First-principles data

monoclinic FeRuPd6Ni4 (space group C2/m, monoclinic) / HSE12 / volume: 14.0 A^3/atom
tetragonal HfZr2Ga2 (space group P4/mbm, tetragonal) / DFT (PBEsol) / bulk modulus B_0: 125 GPa
monoclinic TiSn2Pt2Se10 (space group C2/m, monoclinic), sheet, N = 2 layers / HSE06+D3(BJ) / calculated band gap: 0.79 eV
SrRhCoO6 (space group P312) / DFT (r2SCAN) / a-axis lattice constant: 5.006 Å / unit-cell edge length c: 5.387 Å
orthorhombic MgCd2S2Se(100) surface (space group Imm2, orthorhombic), 6.2 Å slab / DFT (PBEsol) / conduction band minimum below the vacuum level: 3.95 eV
tetragonal SrAcO2I (space group I4mm, tetragonal), I-site Te (Te(I)), 1 out of 5 / DFT (r2SCAN) / a-axis lattice constant: 4.321 Å / unit-cell edge length c: 13.67 Å / mean dopant–neighbour distance over the 22 closest atoms: 4.065 Å / atomic volume change ΔΩ/Ω_0: -1.125 %
Ag2IrCu21 (space group P2/m) / PET-MAD-S 1.6 (machine-learned potential) / heat of formation: 0.06 eV per atom
tetragonal Y2VPO8 (space group I-4m2, tetragonal), O-site S (S(O)) (next to 1 P), 1 out of 24 / DFT (r2SCAN) / substitution energy E_sub: 4.29 eV
monoclinic Al2Si2O7 (space group P21/c, monoclinic) / LAK (remark: doubtful: it includes the strain energy of another functional's geometry) / heat of formation: -3.17 eV per atom; vs measured: Al2Si2O7 (metakaolinite): formation enthalpy = -3341 kJ/mol (298 K)
tetragonal Zr2InAl(110) surface (space group P4/mmm, tetragonal), 4.3 Å slab / TASK (remark: doubtful: the run may have ended in a false, metastable or unconverged electronic or spin state) / WF: 3.44 eV
Ba5SrLu4O10Te2 (space group I4mm) / hybrid DFT (HSE06) / volume: 20.2 A^3/atom
monoclinic Hf2Zr2S7Te (space group Pm, monoclinic), Zr-site Ta (Ta(Zr)) (next to 4 S and 2 Te), 1 out of 4 / DFT-LDA / electronic DOS in a window of about ±0.4 eV centered on the Fermi energy: 0.269 states/eV per atom